DFT results

Σ3 (111)[1-10] symmetric tilt grain boundary (coherent twin) in fcc Rh | DFT (r2SCAN) (remark: this method missed its lab check) | γGB 0.133 J/m² | excess volume per area, ΔV/A 0.00 Å
Σ9 (221)[1-10] symmetric tilt grain boundary in bcc W | DFT-PBEsol (remark: the same calculation in r2SCAN missed its lab check) | γGB 2.772 J/m²
symmetric tilt grain boundary in hcp Ru with tilt axis [1-210] and grain boundary plane (20-21) | DFT (r2SCAN) (remark: this method missed its lab check) | γGB 1.03 J/m² | excess volume per area, ΔV/A 0.12 Å
asymmetric 38.8° grain boundary (-8 -11 10)/(16 -5 -2) (Σ95) in CsCl-type NiAl | DFT-PBEsol (remark: not checked against measurements) | γGB 1.17 J/m²
asymmetric Σ9 (5 5 11)/(1 1 13) grain boundary in FCC Ir with tilt axis [1-10] | DFT (r2SCAN) (remark: this method missed its lab check) | γGB 1.435 J/m² | excess volume per area, ΔV/A 0.21 Å
(554)/(-1-18) asymmetric tilt boundary with a Σ11 misorientation about [1-10] in face-centred cubic Cu | RPBE (remark: the same calculation in r2SCAN missed its lab check; may depend on the cell's size) | γGB 0.546 J/m²
β-Sn (114)[1-10] symmetric tilt grain boundary | DFT-PBEsol (remark: the same calculation in r2SCAN missed its lab check; a lower structure may exist; may depend on the cell's size; sensitive to the k-points) | γGB 0.256 J/m²
asymmetric 48.9° grain boundary (1 -4 0)/(-10 -2 7) (Σ51) in CsCl-type RuAl | RPBE (remark: not checked against measurements) | γGB 1.6 J/m²
(31-43) twin boundary in WC-type MoP | DFT-PBEsol (remark: not checked against measurements) | γGB 1.790 J/m²
the (41-51) twin boundary in WC-type WC | RPBE (remark: not checked against measurements) | γGB 3.580 J/m²
Σ5 (310)[001] symmetric tilt grain boundary in diamond-cubic C | hybrid DFT (HSE06) (remark: not checked against measurements) | γGB 2.719 J/m²
Σ19 (32-50)[0001] symmetric tilt grain boundary in hcp Hf | DFT (r2SCAN) (remark: this method missed its lab check; may depend on the cell's size) | γGB 0.624 J/m² | excess volume per area, ΔV/A 0.04 Å
the Σ81 (778)[1-10] symmetric tilt grain boundary in bcc Ta | RPBE (remark: the same calculation in r2SCAN missed its lab check; a lower structure may exist; may depend on the cell's size) | γGB 1.232 J/m²
the Σ3 (44-5)/(-2-27)[1-10] asymmetric tilt grain boundary in CsCl-type IrAl | DFT (r2SCAN) (remark: not checked against measurements) | γGB 0.831 J/m² | excess volume per area, ΔV/A 0.40 Å
Σ51 (117)[1-10] symmetric tilt grain boundary in rock-salt TiN | RPBE (remark: not checked against measurements) | γGB 1.902 J/m²
the asymmetric 22.6° grain boundary (13 -11 3)/(7 13 -9) (Σ13) in L12 Al3Sc | RPBE (remark: not checked against measurements) | γGB 0.87 J/m²